First-principles data

1. gaseous SnMe(OMe)2, name: dimethoxo(methyl)tin: ωB97M-V without VV10//ωB97X-D3(BJ) (remark: not checked against measurements) static isotropic electronic polarizability α_iso 13.9 Å^3
2. gas-phase RuCl2(CO)3 + Si2H6 ligand-exchange product complex before dissociation into RuHCl(CO)3 and SiH3SiH2Cl, 2S+1 = 1: ωB97M-V//ωB97X-D3(BJ) (remark: not checked against measurements) enthalpy minus the summed enthalpies of the isolated reactants, all at 298 K -115.1 kJ/mol
3. gas-phase reaction CH2CHOH → C2H2 + H2O: ωB97M-V//PBE0-D3(BJ) (remark: this method missed its lab check on main-group barriers) activation enthalpy of an individual reaction step at 298 K 323.8 kJ/mol
4. amorphous In-Ga-Zn oxide (In:Ga:Zn = 1:2:1), Zn atom (bonded to 4 O at 1.90 to 2.18 Å), defect-free, quenched sample 1: LAK on r2SCAN geometries (remark: such values missed their lab check; a learned potential made the glass; the sign means little, as η is near 1) zinc-67 quadrupolar coupling C_Q 29.5 MHz
5. H-terminated Si(100)-(2×1), one H per surface dimer atom, reaction Si-H* + MoO2Cl2 → Si-Cl* + MoHO2Cl at a full inhibitor layer of butylphosphonic acid (bound by BuPO3H2 + H* → PC4H10O3* + H2; 5.1 per nm²), 1.18 nm² surface unit cell, gas-phase pressure of 10 Pa: transition-state theory on r2SCAN+rVV10 (remark: not checked against measurements; a higher saddle may lie on the way; from a constrained structure, not a true saddle; the true top may be higher; with estimated vibrations) base-10 logarithm of the per-site net rate in s⁻¹ at 250 °C, assuming no competing reactions -21.4, base-10 logarithm of the per-site net rate in s⁻¹ at 400 °C, assuming no competing reactions -16.7, base-10 logarithm of the per-site net rate in s⁻¹ at 550 °C, assuming no competing reactions -13.7
6. TiO2:Zr (α-PbO2 structure, 2 Zr_Ti in the 8-f.u. cell), single quasi-random supercell, zero stress: DFT (LDA) (remark: the same calculation in r2SCAN+rVV10 missed its lab check; these methods wrongly put other TiO2 phases below rutile; the α-PbO2-type cell's phonons weren't tested) total energy referenced to the rutile polymorph -68.2 meV per formula unit
7. pair of neutral Li and N atoms in vacuum, lowest-lying state found, measured from the free-atom dissociation limit: scalar-relativistic MP2 (remark: not checked against measurements) interaction energy at a separation of 0.25 Å 368.3 eV, interaction energy at a separation of 0.3 Å 243.2 eV, interaction energy at a separation of 0.35 Å 165.3 eV, interaction energy at a separation of 0.4 Å 115.4 eV, interaction energy at a separation of 0.45 Å 82.67 eV, interaction energy at a separation of 0.5 Å 60.85 eV
8. aqueous reaction H2O + In(OH)2(OIn(OH)2(H2O))(H2O) → In(OH)3(H2O) + In(OH)3(H2O), undissociated solutes at 1 mol L⁻¹ in pure water, no explicit solvent molecules: ωB97M-V/C-PCM//B3LYP-D4 (remark: checked against only a few measurements) ΔG of reaction (25 °C) 39.4 kJ/mol